We ran GGA-PBEsol on hexagonal YMnC₂ (112̄0) (space group P6₃/mmc, No. 194) (5.0 Å film) (remark: doubtful: the cells may differ in a second way, such as a distortion that only some of them made, so their differences needn't come from the stated change) and found that its work function is 2.6 eV.

When the (010) surface of YIrGe (space group Pnma) (6.4 Å film) is calculated with GGA-PBEsol, the work function is 3.9 eV.